{"compound": "Ni6WZn", "space_group": "No. 123", "system": "+2% (001) biaxial strain, out-of-plane dimension fixed", "method": "HSE06", "remark": "without LO-TO splitting", "highest zone-center phonon [cm⁻¹]": 263}
{"compound": "I4MgRb2", "space_group": "No. 139", "method": "PET-MAD-S 1.6 (machine-learned potential)", "remark": "without LO-TO splitting", "highest zone-center phonon [cm⁻¹]": 174}
{"compound": "Bi2O6Sr", "space_group": "No. 162", "method": "PET-MAD-S 1.6 (machine-learned potential)", "remark": "without LO-TO splitting", "highest zone-center phonon [cm⁻¹]": 575}
{"compound": "Ge3SiV4Zr4", "space_group": "No. 107", "method": "r2SCAN", "remark": "without LO-TO splitting", "highest zone-center phonon [cm⁻¹]": 370}
{"compound": "As2GaIn4N3", "space_group": "No. 160", "method": "PET-MAD-S 1.6 (machine-learned potential)", "remark": "without LO-TO splitting", "highest zone-center phonon [cm⁻¹]": 551}
{"compound": "PdGe2", "space_group": "Pnnm", "method": "PBEsol", "remark": "without LO-TO splitting", "highest zone-center phonon [cm⁻¹]": 242}
{"compound": "ordered Sn2.5Si0.5Pb2", "space_group": "No. 160", "method": "PBEsol", "remark": "without LO-TO splitting", "highest zone-center phonon [cm⁻¹]": 300}
{"compound": "Cl4CsTlZn", "space_group": "No. 107", "method": "LDA", "remark": "without LO-TO splitting", "highest zone-center phonon [cm⁻¹]": 253}
{"compound": "AlAs3In3P", "space_group": "No. 25", "system": "P = 2 GPa", "method": "r2SCAN", "remark": "without LO-TO splitting", "highest zone-center phonon [cm⁻¹]": 395}
{"compound": "TaNb3CN", "space_group": "Imm2", "method": "PET-OMAD-S (machine-learned potential)", "remark": "without LO-TO splitting", "highest zone-center phonon [cm⁻¹]": 674}
{"compound": "ordered Sn0.5Ge0.5Pb2", "space_group": "No. 156", "method": "PBEsol", "remark": "without LO-TO splitting", "highest zone-center phonon [cm⁻¹]": 220}
{"compound": "Kr (krypton)", "space_group": "No. 194", "method": "HSE06+D3", "remark": "without LO-TO splitting", "highest zone-center phonon [cm⁻¹]": 39}
{"compound": "AgF2 (argentic fluoride)", "space_group": "No. 14", "system": "biaxially strained by +1% in the (001) plane", "method": "PBEsol", "remark": "without LO-TO splitting", "highest zone-center phonon [cm⁻¹]": 468}
{"compound": "Ba2IrO6Zn", "space_group": "No. 225", "system": "P = 6 GPa", "method": "PBEsol", "remark": "not the ground state; without LO-TO splitting", "highest zone-center phonon [cm⁻¹]": 765}
{"compound": "ordered Sn0.25Ge0.625Si0.125", "space_group": "No. 156", "method": "GFN1-xTB (tight binding)", "remark": "without LO-TO splitting", "highest zone-center phonon [cm⁻¹]": 372}
{"compound": "cubic trivanadium silicide", "system": "under uniaxial strain of -3% in the [110] direction, other dimensions fixed", "method": "PET-MAD-S 1.6 (machine-learned potential)", "remark": "without LO-TO splitting", "highest zone-center phonon [cm⁻¹]": 390}
{"compound": "Al6P3As2Sb", "space_group": "P3m1", "method": "PBEsol", "remark": "without LO-TO splitting", "highest zone-center phonon [cm⁻¹]": 451}
{"compound": "CdPbS3Sn", "space_group": "No. 156", "system": "biaxially strained by +1.5% in the (0001) plane", "method": "r2SCAN", "remark": "without LO-TO splitting", "highest zone-center phonon [cm⁻¹]": 243}
{"compound": "CuH3Sr", "space_group": "No. 36", "method": "PBEsol", "remark": "without LO-TO splitting", "highest zone-center phonon [cm⁻¹]": 1554}
{"compound": "AlHg2I4In", "space_group": "No. 1", "system": "biaxially strained by +2.25% in the (001) plane", "method": "HSE06", "remark": "without LO-TO splitting", "highest zone-center phonon [cm⁻¹]": 338}
{"compound": "RuB (ruthenium monoboride)", "space_group": "No. 187", "system": "biaxially strained by -1% in the (10-10) plane", "method": "r2SCAN", "remark": "without LO-TO splitting", "highest zone-center phonon [cm⁻¹]": 563}
{"compound": "As3CuZr2", "space_group": "No. 115", "method": "r2SCAN", "remark": "without LO-TO splitting", "highest zone-center phonon [cm⁻¹]": 250}
{"compound": "3R-niobium(IV) selenide", "space_group": "No. 160", "method": "HSE06+D3(BJ)", "remark": "without LO-TO splitting", "highest zone-center phonon [cm⁻¹]": 305}
{"compound": "Br6MgRbSc", "space_group": "No. 149", "method": "r2SCAN", "remark": "without LO-TO splitting", "highest zone-center phonon [cm⁻¹]": 290}